DFT results

PBEsol gives Al2B3N4As (#44) (remark: without LO-TO splitting) a highest-frequency Γ mode without LO–TO splitting of 956 cm-1.
LDA predicts that CsK3AuCl3 (#221) (+3% (111) biaxial strain) has a strain-induced change in total energy of 3.189 meV/atom and an average in-plane stress (σxx + σyy)/2 (tensile > 0) of 0.531 GPa.
PBEsol gives In2O3 (#148) (under +2.25% shear between [11-20] and [1-100]) a strain-induced change in total energy of 1.559 meV/atom and a shearing stress of 1.646 GPa.
HSE06 predicts that WC-type RuB (-2% (10-10) biaxial strain) has a mean density of states in a window of roughly ±0.2 eV centred on EF of 0.203 states/eV per atom, a Fermi velocity averaged over the Fermi surface of 8.885 10⁵ m/s, a strain-induced change in total energy of 19.50 meV/atom and an average in-plane stress (σxx + σyy)/2 (tensile > 0) of -16.37 GPa.